First-principles data

GGA-PBE gives cubic Mg3Cu3P4 (P-43m, cubic) a V/N of 18.1 Å³/atom.